SnGe2STe2 (Cm) | MACE-MPA-0 (machine-learned potential) | mean atomic volume 28 Å^3/atom